Simulation summary

Q: What does r²SCAN give for an added argon atom in amorphous WSi2 (in one cell, at the most stable site, with nearby atoms Si 2.72, Si 2.78, Si 2.86, Si 2.92, Si 3.05, Si 3.13, Si 3.37, W 3.37, Si 3.40, Si 3.42, Si 3.43, W 3.44, W 3.63, W 3.70, W 3.72, W 3.73, W 4.07, W 4.19 Å away, without zero-point energy) (remark: not checked against measurements; a site's energy may be too low, if the glass itself settled; a most stable site has a host atom moved to another place, and a lower one may have been missed; a learned potential made the glass)?
A: The E_sol at the most favorable site per atom, from gaseous Ar is 3.76 eV.

Task: estimate the rev-vdW-DF2 result for CHOH on the (211) surface of iridium precovered with 1.8 CH2CHCH2 species per nm² (supercell area of 1.09 nm²) (remark: this method missed its lab check on clean surfaces).
Answer: formation energy taking CH4(g), H2O(g) and H2(g) as reference states 0.47 eV and change in adsorption energy relative to the clean surface (positive = weaker binding) 0.02 eV

Q: What does rev-vdW-DF2 give for the reaction AlI3* → AlI2* + I* on Al/Sc-terminated Al3Sc(111) precovered with 2.5 (MeCp) per nm² (supercell area of 2.03 nm²) (remark: this method missed its lab check on clean surfaces' barriers; the surface itself rearranges; may include a further rebuilding of the surface; the clean surface's cell may differ in width)?
A: The change in apparent activation energy relative to the clean surface, both measured from the gas phase is 0.80 eV.

Task: estimate the r2SCAN+rVV10//rev-vdW-DF2 result for the TiCl4* + SiI3* → TiCl3* + SiClI3* step on the (0001) surface of Ti5Si3 with mixed Si/Ti termination (remark: the same calculation in rev-vdW-DF2 missed its lab check; run without spin, with rev-vdW-DF2's change with spin added; the program warned about an electronic state; close to its periodic image, so may depend on the cell's size; a much lower path may exist; the path's real top is probably higher; only an estimate, as no saddle converged).
Answer: transition-state energy relative to the separately adsorbed reactants 2.51 eV

Q: What does HSE06 give for P on Ge's site next to Sb on Si's site in zinc-blende SiGe [F-43m] (an ordered alloy, charge +1, spin 1/2, about C3v symmetry, nucleus: Si with 4 Ge at 2.40 Å, 5.83 Å from the atom with the most spin, mean of 3 alike) (remark: the isotropic part lacks core polarization)?
A: The ²⁹Si isotropic hf coupling (Axx + Ayy + Azz)/3 is -23.4 MHz and the A_dip(²⁹Si) (A∥ = A_iso + 2A_dip) is -1.10 MHz.

Task: estimate the transition-state theory on HSE06-D3(BJ)//r2SCAN+rVV10 with a CCSD(T) cluster correction result for the etch step (*O)3Si(OH) + HF(g) + HF(g) → (*O)2SiF(OH) + *OH + HF(g) (HF breaking the Si-O back bond, with a second HF as the proton's relay) on α-quartz SiO2(10-10) with a vicinal silanol density of 7.6 nm⁻² (cell area 1.31 nm²) (remark: r2SCAN+rVV10 missed its lab check on barriers; the products lie above the transition state).
Answer: decadic logarithm of the barrier-crossing rate constant in s⁻¹ from the adsorbed state at 25 °C -23.4, decadic logarithm of the barrier-crossing rate constant in s⁻¹ from the adsorbed state at 250 °C -8.4 and decadic logarithm of the barrier-crossing rate constant in s⁻¹ from the adsorbed state at 600 °C -0.5

Q: What does r2SCAN on HSE06 geometries give for B on N's site in BN [F-43m] (charge +3, spin 1/2, about C1 symmetry, nucleus: B with 4 N at 1.53 to 1.61 Å, 2.32 Å from the atom with the most spin) (remark: this charge is never the stable one; in a test radical the isotropic part was over 25% off the all-electron value)?
A: The ¹¹B Fermi contact term A_iso is 15.0 MHz and the dipolar hyperfine coupling T of ¹¹B (A∥ = a_iso + 2T) is 1.45 MHz.

Q: What does r2SCAN on HSE06 geometries give for Zn on Y's site in cubic Y2O3 [Ia-3] (charge +1, spin 1, on the Y site with 6 O at a mean 2.28 Å, about C2 symmetry, nucleus: O with 4 Y at 2.24 to 2.38 Å, 2.8 Å from the atom with the most spin, mean of 2 alike) (remark: a lower, rearranged state exists; the sign means little, as η is near 1)?
A: The ¹⁷O quadrupole coupling constant is -1.59 MHz.

Task: estimate the HISS + transition-state theory with r2SCAN prefactors result for H interstitial in amorphous In-Ga-O (In:Ga = 3:1) (180-atom supercell, sample 8) (remark: a learned potential made the glass; the activation energy is too high, to judge by measurements).
Answer: log10 of the diffusion prefactor in cm²/s (charge +1, 100 to 400 °C) -1.6

Q: What does r2SCAN+rVV10 give for hafnium(IV) sulfide (HfS2) [P-3m1] (1T, uniaxial stress, tensile along [2-1-10], other stress components fully relaxed) (remark: not checked against measurements; in r2SCAN+rVV10 an instability sets in before the peak)?
A: The nominal tensile strain at the stress maximum is 25 %.

Q: What does r2SCAN+rVV10//rev-vdW-DF2 give for the decomposition of chemisorbed or physisorbed HfNI2 to surface-bound HfNI and I on Hf/N-terminated HfN(100) (remark: this method puts whole depositions too far uphill)?
A: The reaction energy E_rxn, non-interacting separate adsorbates is 0.23 eV.

Task: estimate the transition-state theory on PBEsol with r2SCAN+rVV10's prefactor result for a single Al adatom at a square-microfacet (A-type) step on the Ag(111) surface (remark: the same calculation in r2SCAN+rVV10 missed its lab check on barriers; the adatom is metastable, as it's lower once it enters or rearranges the surface; only a scale, as the barrier is under 3 kT).
Answer: terrace hopping rate per path at 25 °C 2.5e+11 s⁻¹, terrace hopping rate per path at 100 °C 4e+11 s⁻¹, terrace hopping rate per path at 250 °C 6.9e+11 s⁻¹ and terrace hopping rate per path at 400 °C 9.4e+11 s⁻¹

Task: estimate the RPBE//r2SCAN+rVV10 result for the reaction NH2(g) + H* → NH3(g) (abstraction by a radical) at a surface N atom on H-covered (000-1) surface of GaN (75% H coverage of the top-layer atoms, lateral cell area 1.05 nm²) (remark: r2SCAN+rVV10 missed its lab check on barriers).
Answer: activation energy with respect to the adsorbed reactant 0.30 eV, ΔE‡ measured from the infinitely separated reactants 0.13 eV, activation energy of the reverse reaction starting from the adsorbed products 0.48 eV and effective energy barrier including the desorption step (largest climb from any state to any later state) 0.30 eV

Q: What does r²SCAN give for a Zn atom (bonded to 5 O; to 4 O without the defect; 2.50 Å from the defect) at interstitial H (charge -1; as a hydroxyl; nearest metals Zn at 2.5 Å, Ga at 2.5 Å, Ga at 2.6 Å, Ga at 2.6 Å and Ga at 2.8 Å) in amorphous Ga-Zn oxide (Ga:Zn = 5:1) (remark: such values missed their lab check; a learned potential made the glass; metals trap two of the electrons)?
A: The ⁶⁷Zn quadrupole coupling C_Q (eQV_zz/h) is 19.4 MHz and the EFG tensor asymmetry is 0.81.

Q: What does ωB97X-D3(BJ) give for the gas-phase SiH2I2 + SiCl3 → SiH2I + SiCl3I abstraction transition state (reaction path with spin multiplicity 2)?
A: The Si···I separation in the bond undergoing cleavage is 2.65 Å, the Si-I Mayer bond order (breaking bond) is 0.70, the Si-I distance (forming bond) is 2.62 Å and the MBO of the forming Si–I bond is 0.79.

Q: What does HSE06-D3(BJ)//r2SCAN+rVV10 give for the reaction Fe* + 3 HCOOH(g) → Fe vacancy holding 3 H + Fe(HCOO)3(g) at a top Fe atom (originally bonded to 5 O) on clean (01-12) facet of α-Fe2O3 (1.35 nm² supercell) (remark: r2SCAN+rVV10 missed its lab check on which materials etch; the last uptake includes an O atom's return to its site)?
A: The total reaction energy per atom removed is -0.88 eV.

Q: What does r²SCAN give for N_i in hafnium zirconate (HfZrO4) [Pc] (spin-polarized, total moment 0 μB at charge state +3 and 1 μB at charge state +2, not the lowest-energy structure but a metastable one at charge state +3) (remark: a lower electronic state was found; such barriers missed their lab check, and real ones can be far lower)?
A: The activation barrier for capture of an electron at charge +3, Marcus model is 1.68 eV.

Q: What does PBEsol on rescaled r2SCAN geometries give for an extra He atom in amorphous Ta36Si14N50 (mean over cells, without zero-point energy) (remark: not checked against measurements; a cell of the glass isn't fully settled; the glass itself settled at a site, which makes this unsure; a most stable site has a host atom moved to another place, and a lower one may have been missed; a learned potential made the glass)?
A: The E_sol at the most favorable site per atom, from gaseous He is 0.64 eV.

Task: estimate the DD-PBE0 on HSE06 geometries result for the (Ge_Al + Hf_Al) complex in aluminium nitride (AlN) (charge +1, spin 1/2, about C1 symmetry, nucleus: Al with 4 N at 1.88 to 1.90 Å, 5.3 Å from the atom with the most spin) (remark: this charge is never the stable one).
Answer: e²qQ/h of ²⁷Al 2.53 MHz and integrated spin magnetization in the atom's Voronoi volume 0.005 electrons

Task: estimate the optB88-vdW//rev-vdW-DF2 result for the reaction Hf(N(CH3)2)3Cp(g) + 2 SiH4(g) → HfSi2(s) + 4 C2H4(g) + 3 HCN(g) + 6 H2(g) (remark: this method missed its lab check, putting depositions too far uphill).
Answer: reaction energy (electronic) 7.98 eV, reaction Gibbs energy at 200 °C with all gaseous species at partial pressures of 1 bar 0.29 eV, reaction Gibbs energy at 300 °C with all gaseous species at partial pressures of 1 bar -1.10 eV and reaction Gibbs energy at 400 °C with all gaseous species at partial pressures of 1 bar -2.49 eV

Q: What does r²SCAN give for a Zn atom (bonded to 4 O at 1.96 to 2.07 Å) in non-crystalline In-Zn oxide of metal composition In:Zn = 1:2 (defect-free, melt-quenched sample 7) (remark: such values missed their lab check; a learned potential made the glass)?
A: The ⁶⁷Zn quadrupole coupling C_Q (eQV_zz/h) is 42.9 MHz and the EFG tensor asymmetry is 0.41.

Task: estimate the LAK ΔSCF on r2SCAN geometries result for an In atom (with a share of the trapped electrons; neighbours O at 2.10, 2.10, 2.21, 2.32 and 2.33 Å; nearest metal In at 2.89 Å; 2.29 Å from the defect) at an O vacancy (charge 0; the missing O was bonded to 3 In and 1 Zn; nearest metals In at 1.8 Å, Zn at 2.1 Å, In at 2.3 Å, In at 2.3 Å and Ga at 3.3 Å) in a-In–Ga–Zn–O with cation ratio In:Ga:Zn = 2:1:1 (remark: not checked against measurements; a learned potential made the glass).
Answer: In 3d core-level binding energy shift relative to the In average in the defect-free film -0.30 eV

Q: What does r2SCAN molecular dynamics give for the recoil ejection of HfBr from the surface of bromine-modified monoclinic HfO2(-111) (formerly bare, O substituted by 2 Br, 0.8 per nm²) (20.61 eV recoil along the outward surface normal applied to HfBr as a unit, bridging ligands included, 6 Hf-O and 1 Br-Hf surface bonds, Hf 2.67 Å beneath the topmost atom, 1.31 nm² supercell, T = 0 K, single MD trajectory, fragment taken as the kicked atoms with any ligands carried along, less any that detached)?
A: The Δz of the departing fragment at 120.48 fs is 3.53 Å, the Δz of the departing fragment at 143.96 fs is 4.02 Å, the Δz of the departing fragment at 170.73 fs is 4.53 Å, the Δz of the departing fragment at 199.67 fs is 5.03 Å, the Δz of the departing fragment at 229.71 fs is 5.50 Å and the Δz of the departing fragment at 262.84 fs is 6.02 Å.

Q: What does r2SCAN+rVV10 give for the reaction Si-O + HCl → Si-Cl + H-O of one molecule with one Si-O bond in amorphous Hf2Si2O5N2 (at one 1.61 Å bond picked for a low transition state, with the attacked Si bonded to 3 O and 1 N, and the leaving O to 2 Si at an angle of 176° to the bond) (remark: barely checked against measurements; a learned potential made the glass; probably about 0.2 eV too low, to judge by coupled cluster on molecules; the search is unsure in glasses with a metal; includes the molecule's move from another atom, where it may react more easily; the attacked bond doesn't fully break; a higher saddle may lie on the way)?
A: The E_act with respect to the molecule's most favorable state next to the bond is 0.78 eV.

Q: What does r²SCAN give for an O atom (bonded to 4 Zn at 1.90 to 2.06 Å) in non-crystalline In-Zn oxide of metal composition In:Zn = 1:3 (defect-free, melt-quenched sample 5) (remark: such values missed their lab check; a learned potential made the glass)?
A: The C_Q(¹⁷O) is 2.03 MHz and the EFG tensor asymmetry is 0.17.

Task: estimate the HISS result for Sb on Al's site in rhombohedral LaAlO3 [R-3c] (net spin 0 μB at charge +2 and 1 μB at charge +1) (remark: one charge is never the lowest (negative U); from an extrapolated curve; such values missed their lab check).
Answer: Franck–Condon relaxation energy in charge state +1 after a vertical transition from charge state +2 1.83 eV and electron–phonon coupling strength (Huang–Rhys factor) in charge state +1, from the geometry of charge state +2 26

Q: What does HSE06 give for the O-substituted N dangling bond (two Si and one Ga back-bond) near the interface of Si3N4 grown on the polar faces of Al0.25Ga0.75N (1.4 Å into amorphous Si3N4 from interface 1 (metal-polar Al0.25Ga0.75N(0001)/Si3N4)) (remark: one site in one model; the defect moves or rebonds away from this site)?
A: The total spin magnetisation in charge state 0 is 0.00 μB, the length of the shortest bond formed by the O atom, with Si, charge state 0 is 1.629 Å and the intrinsic atomic orbital (IAO) partial charge of O in charge state 0 is -0.87 e.

Task: estimate the CCSD(T)//ωB97X-D3(BJ) result for gaseous Ga(MeCp)Me (name: methyl(methylcyclopentadienyl)gallium) (remark: not checked against measurements).
Answer: vertical IP 6.67 eV, adiabatic IP 5.25 eV, vertical electron affinity 0.85 eV, adiabatic electron affinity EA_ad (anion undergoes rearrangement) 1.65 eV and VDE of the rearranged anion 2.40 eV

Task: estimate the ωB97M-V/SMD//B3LYP-D4 result for the aqueous reaction H2O2 + Sn(OH)(CH3)2(OSn(OH)2(CH3)) → Sn(OH)(CH3)2(OOH) + Sn(OH)3(CH3) (undissociated molecules at 1 mol/L in pure water, no explicit solvent) (remark: checked against only a few measurements).
Answer: free-energy change ΔG from reactants to products at 25 °C -0.1 kJ mol⁻¹ and electronic reaction energy ΔE 18.4 kJ mol⁻¹

Q: What does r2SCAN-D4//ωB97X-D3(BJ) give for the reactant complex of the gas-phase abstraction Pt(CH3)3Cp + CH3 → Pt(CH2)(CH3)2Cp + CH4 (doublet state) (remark: not checked against measurements)?
A: The enthalpy at 298 K with respect to the infinitely separated reactants is -1.8 kJ mol⁻¹.

Task: estimate the PBEsol ΔSCF on r2SCAN+rVV10 geometries result for an N atom (bonded to 2 C and Si, and to Cu of the surface; one of 2 alike) of intact adsorbed SiMe(NMe2)3 on bare Cu(111) (coverage 1.14 per nm²) (remark: not checked against measurements; the hole is probably overscreened in this small cell).
Answer: core-level N 1s binding-energy shift (relative to N bonded to 2 C and Si in gaseous SiMe(NMe2)3, after adding the adsorbate-free surface's work function) 0.57 eV

Q: What does LDA give for ZrO2 (polar orthorhombic, No. 29) doped with Zn and W on 3.12% and 3.12% of the cation sites respectively (unstressed, a single quasi-random Zr30ZnWO64 supercell, uniform P reversal in which polar and spacer layers trade places) (remark: not checked against measurements)?
A: The energy of the switched state relative to the initial state, with the dopant sites unchanged is -1.1 meV per formula unit and the ferroelectric polarization Ps along c, half of the total reversal 2P_s is 55.6 μC/cm².